Computed values

quartz-type GeO2, H-H pair (H_{i}–H_{i}), charge +1, spin 1/2, about C1 symmetry, nucleus: O with 2 Ge at 1.75 to 1.79 Å, 1.79 Å from the atom with the most spin by HSE06 (remark: this charge is never the stable one) => isotropic ¹⁷O hyperfine coupling a -61.2 MHz, axial ¹⁷O hyperfine coupling b (A∥ = a + 2b) -33.2 MHz, quadrupole coupling eQVzz/h of ¹⁷O 6.41 MHz, field-gradient asymmetry η 0.84, net spin on the atom (in its Voronoi cell) 0.187 electrons, net s spin on the atom (in its PAW sphere) 0.008 electrons
CH3CH(CH3)NC(CH2)NCH(CH2)CH2* on NiSi(010) (Ni/Si termination, cell with b < a < c) by r²SCAN+rVV10//rev-vdW-DF2 (remark: the same calculation in rev-vdW-DF2 missed its lab check) => formation energy (against CH4(g), NH3(g) and H2(g)) 6.07 eV
Cl diffusion along the Σ5 (210)[001] symmetric tilt grain boundary in fcc Rh by r²SCAN (remark: this method missed its lab check) => activation energy including any defect formation (along [001]) 0.96 eV, activation energy including any defect formation (along [1-20]) 1.70 eV, activation energy in the easiest direction minus the bulk's -1.77 eV, activation energy in the easiest direction minus the bulk's, plus the segregation energy -3.32 eV
elementary step *Al(CH3)3 + *MoO2I2 → *Al(CH3)3I + *MoO2I on the Mo(111) surface by rev-vdW-DF2 (remark: this method missed its lab check; a bond is so stretched that an adsorbate may be little more than its pieces; the barrier may be far too high, as the path may not begin at the reactant's lowest pose; only an estimate, as no saddle converged; further bonds break past the saddle) => activation barrier from the separately adsorbed reactants 3.23 eV